Calculated properties

* L12 MgAg₃ (Pm3̄m): PBEsol + Boltzmann transport (remark: the same calculation in r2SCAN missed its lab check) EMFP at 295 K (ρλ product / phonon-limited resistivity) 29.0 nm, λ_e (current-weighted, T = 295 K) 29.8 nm